Calculations on Dy₃TaO₇ (011) (C222₁) with HSE06, as a correction to r2SCAN (remark: 4f levels left out) yield an E_vac − E_VBM (HSE06) of 7.24 eV and an electron affinity (EA) from the HSE06 hybrid functional of 2.13 eV. Calculations on Ba₂Bi₂O₅ (100) (P2₁/c) with HSE06, as a correction to r2SCAN+rVV10 yield an E_vac − E_VBM (HSE06) of 5.30 eV and an electron affinity (EA) from the HSE06 hybrid functional of 2.49 eV. Calculations on Cd₃BeTe₄ (110) (I4̄2m) (against: water) with HSE06, as a correction to r2SCAN+rVV10 yield an E_vac − E_VBM (HSE06) of 5.68 eV and an electron affinity (EA) from the HSE06 hybrid functional of 3.47 eV. With HSE06, as a correction to r2SCAN+rVV10, we obtain for Ba₂SrWO₆ (111̄) (C2/m) (remark: from the mean of two faces 1.2 eV apart; about 0.9 eV more on a face of like energy) an E_vac − E_VBM (HSE06) of 5.61 eV and an electron affinity (EA) from the HSE06 hybrid functional of 1.28 eV. Calculations on Cu₃NbTe₂S₂ (110) (Cmm2) with HSE06, as a correction to r2SCAN+rVV10 yield an E_vac − E_VBM (HSE06) of 4.74 eV and a depth of the HSE06 conduction band edge below the vacuum level at the most stable surface of 3.11 eV. Calculations on wolframite-type MnMoO₄ (010) (P2/c) with HSE06, as a correction to r2SCAN+rVV10 yield an E_vac − E_VBM (HSE06) of 6.13 eV and a depth of the HSE06 conduction band edge below the vacuum level at the most stable surface of 3.97 eV. With HSE06, as a correction to r2SCAN+rVV10, we obtain for InGa₂N₃ (100) (Cmc2₁) (remark: from the mean of two faces 0.6 eV apart; about 0.6 eV more on a face of like energy) an E_vac − E_VBM (HSE06) of 5.99 eV and a depth of the HSE06 conduction band edge below the vacuum level at the most stable surface of 3.66 eV. With HSE06, as a correction to r2SCAN+rVV10, we obtain for the (110) surface of Cu2ZnGeTeS3 (Cm) (against: water) (remark: from the mean of two unlike faces) an E_vac − E_VBM (HSE06) of 5.29 eV and an electron affinity (EA) from the HSE06 hybrid functional of 4.12 eV. Calculations on stannite-type Cu₂ZnGeS₄ (102) with HSE06, as a correction to r2SCAN+rVV10 yield an E_vac − E_VBM (HSE06) of 6.01 eV and an electron affinity (EA) from the HSE06 hybrid functional of 4.15 eV. Calculations on AgAl₃As₂Te₂ (114) (P4̄m2) with HSE06, as a correction to r2SCAN+rVV10 yield an E_vac − E_VBM (HSE06) of 5.24 eV and an electron affinity (EA) from the HSE06 hybrid functional of 3.70 eV. Calculations on the (100) face of gahnite (ZnAl₂O₄) with HSE06, as a correction to r2SCAN+rVV10 yield an E_vac − E_VBM (HSE06) of 7.31 eV and an electron affinity (EA) from the HSE06 hybrid functional of 1.26 eV. Calculations on LiGeSbSe₃ (112̄0) (P3m1) with HSE06, as a correction to r2SCAN+rVV10 yield an E_vac − E_VBM (HSE06) of 4.88 eV and an electron affinity (EA) from the HSE06 hybrid functional of 3.92 eV. With HSE06, as a correction to r2SCAN+rVV10, we obtain for Cu₂MgSiTe₄ (102) (I4̄) an E_vac − E_VBM (HSE06) of 5.56 eV and a depth of the HSE06 conduction band edge below the vacuum level at the most stable surface of 4.19 eV. Calculations on KInTe₂ (100) (I4/mcm) with HSE06, as a correction to r2SCAN+rVV10 (remark: about 2.2 eV less on a face of like energy) yield an E_vac − E_VBM (HSE06) of 5.74 eV and a depth of the HSE06 conduction band edge below the vacuum level at the most stable surface of 4.02 eV. Calculations on inverse trirutile Cr₂WO₆ (110) with HSE06, as a correction to r2SCAN+rVV10 yield an E_vac − E_VBM (HSE06) of 7.94 eV and a depth of the HSE06 conduction band edge below the vacuum level at the most stable surface of 5.14 eV. With HSE06, as a correction to r2SCAN+U+rVV10, we obtain for Ni₅ZrO₄(BO₃)₂ (120) (Pmc2₁) an E_vac − E_VBM (HSE06) of 5.40 eV and a depth of the HSE06 conduction band edge below the vacuum level at the most stable surface of 2.51 eV.